First-principles data

1. NaYRuH6 (F-43m), -2.4% biaxial strain in the (111) plane, other dimensions held: DFT-PBEsol computed min. direct gap 2.554 eV
2. orthorhombic Hf3PbO8 (Immm, #71), -2% (001) biaxial strain: DFT-PBEsol (remark: without LO-TO splitting) ω_max(Γ) 798 cm-1
3. hexagonal ordered Cu3In0.5Al0.5 (P-6m2, #187): rMS-RPBEl V/N 13.0 Å³/atom
4. tetragonal PdAuIn2 (P4/mmm, #123), external pressure of 10 GPa: DFT-HSE06 V/N 17.3 Å³/atom